## La2Cu2Cd (Cmmm)
DFT-PBE results
energy of formation: -0.3 eV/atom

## Mo4S4Se3Te (Pm)
DFT (LDA) results
remark: doubtful: it includes the strain energy of another functional's geometry
energy of formation: -0.8 eV/atom

## CoFe (Pm-3m, #221)
DFT (r2SCAN) results
remark: doubtful: it includes the strain energy of another functional's geometry
energy of formation: -0.2 eV/atom

## Sn2SSe (Pmc21), sheet, 1 layer
PET-OMat-S (machine-learned potential) results
remark: doubtful: it includes the strain energy of another functional's geometry
energy of formation: -0.4 eV/atom

## FeNiTlTeS (C2221, #20)
SCAN results
remark: not the ground state; doubtful: it includes the strain energy of another functional's geometry
energy of formation: -0.2 eV/atom

## ordered Sb2Se1.25S1.75 (Pm, #6)
PBE+D3(BJ) results
energy of formation: -0.3 eV/atom

## Ti2CSi (P21/m)
PET-OMAD-S (machine-learned potential) results
energy of formation: -0.8 eV/atom

## GaSbTe3 (R3m, #160)
MACE-MPA-0 (machine-learned potential) results
remark: doubtful: it includes the strain energy of another functional's geometry
energy of formation: -0.2 eV/atom